We ran transition-state theory on r2SCAN+rVV10 on the reaction Se-Se + HCl → Se-Cl + H-Se of one molecule with one Se-Se bond in glassy GeSe₂ (at one 2.34 Å bond picked for a low transition state and for a low product, with the attacked Se bonded to 1 Se and 1 Ge, and the leaving Se to 1 Se and 1 Ge at an angle of 101° to the bond) (remark: not checked against measurements; a learned potential made the glass; other bonds change too; may be several orders of magnitude too high; the highest of 2 saddles; the attacked bond doesn't fully break; no tunnelling or back reaction) and found that its log10 of the rate constant in s⁻¹ from the pre-reaction complex at 25 °C is -10.1.

When the reaction Si-O + H2 → Si-H + H-O of one molecule with one Si-O bond in glassy La₂Si₂O₇ (at a 1.61 Å scissile bond chosen as representative, where the attacked silicon has 4 O ligands and the leaving oxygen binds 1 Si and 2 La at 95° and 139° to the bond) is calculated with transition-state theory on r2SCAN+rVV10 (remark: not checked against measurements; a learned potential made the glass; other bonds change too; may be several orders of magnitude too high; the search is unsure in glasses with a metal; includes the molecule's move from another atom, where it may react more easily; the attacked bond doesn't fully break; no tunnelling or back reaction), the log10 of the rate constant in s⁻¹ from the pre-reaction complex at 25 °C is -25.1.

When outward N diffusion at Ru(101̄1) (1.5 N/nm², most stable site at 2.15–4.3 Å depth → most stable site at depth ≤ 2.15 Å) is calculated with rev-vdW-DF2 + harmonic transition-state theory (remark: this method missed its lab check), the log₁₀ k (T = 200 °C, k in s⁻¹) is 0.0, the log₁₀ k (T = 300 °C, k in s⁻¹) is 2.2 and the log₁₀ k (T = 400 °C, k in s⁻¹) is 3.8.

We ran r2SCAN+rVV10 + harmonic transition-state theory on rescaled rev-vdW-DF2 geometries and vibrations on inward diffusion of N at the Al/Ru-terminated RuAl(110) surface (1.3 N atoms/nm², from its most stable site on the surface to that up to 2.15 Å deep) (remark: not checked against measurements; the slab may have a lower magnetic state) and found that its log₁₀ k (T = 200 °C, k in s⁻¹) is -4.8, its log₁₀ k (T = 300 °C, k in s⁻¹) is -1.8 and its log₁₀ k (T = 400 °C, k in s⁻¹) is 0.4.

When diffusion of C toward the bulk at the Al-terminated θ-CuAl₂(001) surface (1.4 C atoms/nm², from the lowest-energy site within 2.15 Å below the surface to the lowest-energy site at a depth of 2.15–5 Å) is calculated with RPBE + harmonic transition-state theory on rescaled rev-vdW-DF2 geometries and vibrations (remark: not checked against measurements), the log₁₀ k (T = 200 °C, k in s⁻¹) is 8.4, the log₁₀ k (T = 300 °C, k in s⁻¹) is 9.2 and the log₁₀ k (T = 400 °C, k in s⁻¹) is 9.8.

We ran BEEF-vdW + harmonic transition-state theory on rescaled rev-vdW-DF2 geometries and vibrations on N in-diffusion at the ferromagnetic Ni(111) surface (most weakly bound N adatom at a coverage of 4.2 atoms/nm² (2 per cell), the rest remaining adsorbed, from its most stable surface site to its most stable subsurface site within 2.15 Å of the surface) (remark: not checked against measurements; the saddle leads to a state with another adatom moved) and found that its log₁₀ k (T = 200 °C, k in s⁻¹) is 1.9, its log₁₀ k (T = 300 °C, k in s⁻¹) is 3.9 and its log₁₀ k (T = 400 °C, k in s⁻¹) is 5.3.

When outward diffusion of N at the Al-terminated NiAl(100) surface (the most weakly bound atom of an adsorbed layer of 4.5 N atoms/nm² (3 per cell), with the others left on the surface, from its most stable site up to 2.15 Å deep to that on the surface) is calculated with r2SCAN+rVV10 + harmonic transition-state theory on rescaled rev-vdW-DF2 geometries and vibrations (remark: not checked against measurements; almost no barrier, so only a formal rate), the log₁₀ k (T = 200 °C, k in s⁻¹) is 12.7, the log₁₀ k (T = 300 °C, k in s⁻¹) is 12.8 and the log₁₀ k (T = 400 °C, k in s⁻¹) is 12.8.

We ran rev-vdW-DF2 + harmonic transition-state theory on inward diffusion of F at the Ru/Si-terminated CsCl-type RuSi(110) surface (most weakly bound F adatom at a coverage of 9.6 atoms/nm² (7 per cell), the rest remaining adsorbed, from its most stable surface site to its most stable subsurface site within 2.15 Å of the surface) (remark: not checked against measurements; metastable, as a structure with another adatom moved lies lower; the saddle leads to a state with a displaced host atom) and found that its log₁₀ k (T = 200 °C, k in s⁻¹) is -28.6, its log₁₀ k (T = 300 °C, k in s⁻¹) is -21.4 and its log₁₀ k (T = 400 °C, k in s⁻¹) is -16.3.

When out-diffusion of O toward the Mo/Si-terminated t-MoSi₂(110) surface (1.9 O/nm², most stable site at 2.15–4.3 Å depth → most stable site at depth ≤ 2.15 Å) is calculated with BEEF-vdW + harmonic transition-state theory on rescaled rev-vdW-DF2 geometries and vibrations (remark: not checked against measurements), the log₁₀ k (T = 200 °C, k in s⁻¹) is 5.0, the log₁₀ k (T = 300 °C, k in s⁻¹) is 6.5 and the log₁₀ k (T = 400 °C, k in s⁻¹) is 7.5.

We ran RPBE + harmonic transition-state theory on rescaled rev-vdW-DF2 geometries and vibrations on inward diffusion of F at the Si/Ti-terminated Ti5Si3(0001) surface (2.1 F atoms/nm², from its most stable site up to 2.15 Å deep to that 2.15 to 4.3 Å deep) (remark: not checked against measurements; not fully relaxed) and found that its log₁₀ k (T = 200 °C, k in s⁻¹) is -3.6, its log₁₀ k (T = 300 °C, k in s⁻¹) is -0.8 and its log₁₀ k (T = 400 °C, k in s⁻¹) is 1.2.

When the reaction Si-N + CH3OH → Si-OCH3 + H-N of one molecule with one Si-N bond in amorphous SiBCN with 8% H (modelled as Si28B24N54C8H10) (at one 1.79 Å bond picked as typical, with the attacked Si bonded to 4 N, and the leaving N to 3 Si at angles of 114° and 132° to the bond) is calculated with transition-state theory on r2SCAN+rVV10 (remark: not checked against measurements; the glass is a bond-switching model; other bonds change too; this glass's gap and easiest reactions may be those of defects; the attacked bond doesn't fully break; no tunnelling or back reaction), the log10 of the rate constant in s⁻¹ from the pre-reaction complex at 400 °C is -14.2, the common logarithm of the rate per bond in s⁻¹ at sorption equilibrium with 1 bar of gas at 400 °C is -18.2, the log10 of the rate constant in s⁻¹ from the pre-reaction complex at 900 °C is -3.1 and the common logarithm of the rate per bond in s⁻¹ at sorption equilibrium with 1 bar of gas at 900 °C is -9.0.

We ran RPBE + harmonic transition-state theory on rescaled rev-vdW-DF2 geometries and vibrations on inward diffusion of F at the Cu(100) surface (the most weakly bound atom of an adsorbed layer of 10.2 F atoms/nm² (6 per cell), with the others left on the surface, from its most stable site on the surface to that 2.15 to 4.3 Å deep) (remark: not checked against measurements; a lower route may have been missed; rough, as the saddle is mainly a motion of other atoms; the saddle leads to a state with another adatom moved) and found that its log₁₀ k (T = 200 °C, k in s⁻¹) is -13.3, its log₁₀ k (T = 300 °C, k in s⁻¹) is -8.8 and its log₁₀ k (T = 400 °C, k in s⁻¹) is -5.7.

When outward B diffusion at stepped Rh(211) (boron at 1.4 atoms/nm², resurfacing from the most favorable site at most 2.15 Å deep to the most favorable surface site) is calculated with rev-vdW-DF2 + harmonic transition-state theory (remark: not checked against measurements), the log₁₀ k (T = 200 °C, k in s⁻¹) is 7.6, the log₁₀ k (T = 300 °C, k in s⁻¹) is 8.6 and the log₁₀ k (T = 400 °C, k in s⁻¹) is 9.3.

When inward hopping of S at the Sc termination of ScSi(010) (axis convention c < a < b, 1.7 atoms/nm² of S, most stable adsorption site to most stable site at depth ≤ 2.15 Å) is calculated with RPBE + harmonic transition-state theory on rescaled rev-vdW-DF2 geometries and vibrations (remark: not checked against measurements; run without spin, though it may be magnetic; a whole plane shifted sideways, so it may depend on the slab's size; a lower route may have been missed; the saddle leads to a state with a displaced host atom), the log₁₀ k (T = 200 °C, k in s⁻¹) is -29.5, the log₁₀ k (T = 300 °C, k in s⁻¹) is -22.3 and the log₁₀ k (T = 400 °C, k in s⁻¹) is -17.2.

When the reaction S-S + NH3 → S-NH2 + H-S of one molecule with one S-S bond in glassy GeS₂ (at one 2.06 Å bond picked as typical, with the attacked S bonded to 2 S, and the leaving S to 1 S and 1 Ge at an angle of 96° to the bond) is calculated with transition-state theory on r2SCAN+rVV10 (remark: not checked against measurements; a learned potential made the glass; may be several orders of magnitude too high; no tunnelling or back reaction), the log10 of the rate constant in s⁻¹ from the pre-reaction complex at 25 °C is -15.9 and the common logarithm of the rate per bond in s⁻¹ at sorption equilibrium with 1 bar of gas at 25 °C is -16.4.

When outward B diffusion at Mo(111) (boron at 1.9 atoms/nm², resurfacing from the most favorable site at most 2.15 Å deep to the most favorable surface site) is calculated with rev-vdW-DF2 + harmonic transition-state theory (remark: not checked against measurements; a host atom moved far off its site; a whole plane shifted sideways, so it may depend on the slab's size), the log₁₀ k (T = 200 °C, k in s⁻¹) is -3.5, the log₁₀ k (T = 300 °C, k in s⁻¹) is -0.7 and the log₁₀ k (T = 400 °C, k in s⁻¹) is 1.2.